DFT results

Crystal; Symmetry; Case; Functional; Remark; Result
monoclinic GaMnBaF7; C2/c; -; DFT (r2SCAN); -; ΔHf -3.34 eV atom⁻¹
monoclinic Ba(C2H2O4)(C2O4)·2H2O; C2/c; -; DFT (r2SCAN); -; bulk elastic modulus 30 GPa
monoclinic NaSbP2S6; P21; -; r2SCAN+rVV10; -; "density 2.92 g/cm3; signed distance to the hull of all other phases (positive above) 8 meV/atom; cohesive energy (E_coh) 3.48 eV atom⁻¹"
Y2Ru2Si2C; C2/m; -; DFT (r2SCAN); -; "density 6.34 g/cm3; signed distance to the hull of all other phases (positive above) -24 meV/atom; cohesive energy (E_coh) 6.25 eV atom⁻¹; D(EF) 0.43 per eV per atom"
tetragonal PdCoZr4; P4/mcc; -; DFT (r2SCAN); -; bulk elastic modulus 126 GPa
monoclinic Rh7La3As4(1 1 2) slab; C2/m; -; DFT (r2SCAN); -; workfunction 3.72 eV
half-Heusler ZrNiSn; F-43m; elements: metals; r2SCAN+rVV10; another defect is cheaper; minimum anti-site pair energy 5.35 eV
orthorhombic ZrGe2(0 2 1) slab; Cmcm; -; r2SCAN+rVV10; -; surface energy 1.34 J m-2